We ran r2SCAN+D3(BJ)-ATM on a neutral zinc monovacancy (V_Zn) (site 2 of 3) in tetragonal Zn6S2Se3Te [P-4m2] (supercell size: 24 atoms, reference: pure elements) (remark: doubtful: the cell, or its vacuum, may be too small for this result) and found that its ΔE_f is 2.42 eV. When a neutral Y-on-Zn antisite in Y4AgZn [P4/mmm] (24-atom cell, from the pure elements) is calculated with PET-MAD-S 1.6 (machine-learned potential) (remark: doubtful), the ΔE_f is 1.76 eV. We ran r²SCAN on a neutral germanium monovacancy (V_Ge) in trigonal SnGeSi [P-3m1] (supercell size: 24 atoms, reference: pure elements) (remark: doubtful) and found that its ΔE_f is 0.01 eV. When a neutral indium antisite on the strontium site (In_Sr) in hexagonal SrIn2N2 [P6_3/mmc] (supercell size: 40 atoms, reference: pure elements) is calculated with PET-OMat-S+D3(BJ) (machine-learned potential), the ΔE_f is 3.11 eV.